With PBEsol+U, we obtain for Ti2B (space group R-3m) a volume of 13.8 Å^3/atom.